First-principles data

r²SCAN+rVV10 gives the reaction BuNH2 → C4H10N* + H* (by N-H scission; BuNH2 = butylamine) on a-Al2O3 with a surface OH coverage of 7.2 per nm² (1.11 nm² cell) (remark: not checked against measurements; one patch of a glass that a learned potential made; the slab has a lower form) a reaction energy from the separated reactants to the adsorbed products of -0.30 eV.